Computed values

* EuWF6 in #12: r2SCAN+U minimum W–F interatomic distance 1.99 Å, minimum Eu–F interatomic distance 2.32 Å
* La8CuSn2 in #12: DFT-r2SCAN minimum La–Cu interatomic distance 3.07 Å, minimum La–Sn interatomic distance 3.32 Å
* TaNb2Se6 in C2/m: r2SCAN+rVV10 minimum Nb–Se interatomic distance 2.56 Å, minimum Ta–Se interatomic distance 2.58 Å
* DyMn12 in #119: DFT-r2SCAN distance between nearest manganese atoms 2.51 Å, minimum Dy–Mn interatomic distance 3.13 Å
* Li2CdCoF6 in #146: r2SCAN+U minimum Li–F interatomic distance 1.92 Å, minimum Co–F interatomic distance 2.03 Å, minimum Cd–F interatomic distance 2.18 Å
* Mg14ZrBi in Amm2: DFT-r2SCAN distance between nearest magnesium atoms 3.08 Å, minimum Zr–Bi interatomic distance 3.14 Å
* Ca6Bi3O in #36: r2SCAN+rVV10 minimum Ca–O interatomic distance 2.23 Å, minimum Ca–Bi interatomic distance 3.11 Å
* BaAg2ZnF8 in #2: DFT-r2SCAN minimum Zn–F interatomic distance 2.00 Å, minimum Ag–F interatomic distance 2.08 Å, minimum Ba–F interatomic distance 2.58 Å
* C9H19Br2N3O5Pt in #2: r2SCAN+rVV10 minimum N–H interatomic distance 1.02 Å, minimum H–C interatomic distance 1.09 Å, minimum C–O interatomic distance 1.23 Å, minimum N–C interatomic distance 1.33 Å, distance between nearest carbon atoms 1.52 Å, minimum Pt–O interatomic distance 2.01 Å
* Fr2MgSn in #63: DFT-r2SCAN minimum Mg–Sn interatomic distance 2.79 Å, distance between nearest francium atoms 4.18 Å
* Cs2PbFeCl6 in Immm: r2SCAN+U+rVV10 minimum Fe–Cl interatomic distance 2.47 Å, minimum Pb–Cl interatomic distance 2.82 Å, minimum Cs–Cl interatomic distance 3.73 Å
* MgHf2Ir2 in #127: DFT-r2SCAN minimum Hf–Ir interatomic distance 2.73 Å, minimum Mg–Ir interatomic distance 2.99 Å
* YSc2Pd4Zn in #166: DFT-r2SCAN minimum Pd–Zn interatomic distance 2.58 Å, minimum Sc–Pd interatomic distance 2.70 Å, minimum Y–Pd interatomic distance 2.96 Å
* Mn3NpO6F2 in #12: r2SCAN+U minimum Mn–O interatomic distance 1.93 Å, minimum Np–O interatomic distance 2.05 Å, minimum Mn–F interatomic distance 2.14 Å
* SrWNiP2 in I-4m2: DFT-r2SCAN minimum Ni–P interatomic distance 2.34 Å, minimum W–P interatomic distance 2.34 Å, minimum Sr–P interatomic distance 3.28 Å
* K2TlNpBr6 in #14: r2SCAN+rVV10 minimum Np–Br interatomic distance 2.89 Å, minimum Tl–Br interatomic distance 3.23 Å, minimum K–Br interatomic distance 3.24 Å
* La4Sb2PS in #10: r2SCAN+rVV10 minimum La–P interatomic distance 3.03 Å, minimum La–S interatomic distance 3.06 Å, minimum La–Sb interatomic distance 3.19 Å
* KNaMnI4 in #11: r2SCAN+U+rVV10 minimum Mn–I interatomic distance 2.68 Å, minimum Na–I interatomic distance 3.17 Å, minimum K–I interatomic distance 3.42 Å
* LaScMgGa in F-43m: DFT-r2SCAN minimum La–Ga interatomic distance 3.16 Å, minimum La–Mg interatomic distance 3.16 Å, minimum Sc–Mg interatomic distance 3.16 Å
* Co5Ir3 in #65: DFT-r2SCAN minimum Co–Ir interatomic distance 2.54 Å
* Fe2Co5Ir in I4/mmm: DFT-r2SCAN minimum Fe–Co interatomic distance 2.43 Å, distance between nearest cobalt atoms 2.52 Å, minimum Co–Ir interatomic distance 2.52 Å
* TiNb14Al in #123: DFT-r2SCAN distance between nearest niobium atoms 2.82 Å, minimum Ti–Nb interatomic distance 2.85 Å, minimum Nb–Al interatomic distance 2.88 Å
* Au3Ga2Sn in #51: DFT-r2SCAN minimum Au–Ga interatomic distance 2.63 Å, minimum Au–Sn interatomic distance 2.87 Å
* MnNi15As4 in #123: DFT-r2SCAN minimum Ni–As interatomic distance 2.48 Å, distance between nearest nickel atoms 2.50 Å, minimum Mn–Ni interatomic distance 2.52 Å